At the r2SCAN level, Sn guest atoms at the symmetric (11-24)[1-100] tilt boundary of hcp Ru (solute in place of Ru, solute density per area 1.55 nm⁻²) shows a smallest distance between an tin atom and any ruthenium atom of 2.80 angstrom, a Sn solute Bader net charge of 0.53 e and a GB expansion along the plane normal, referenced to the clean GB of 0.08 angstrom.